Calculated properties

When Cs4Li3AgTi2Te8 in C2, No. 5 is calculated with vdW-DF-C09 (remark: doubtful: it includes the strain energy of another functional's geometry), the energy of mixing from Cs2Li2TiTe4 and Cs2Ag2TiTe4 in the C222 structure is 0.504 meV/atom.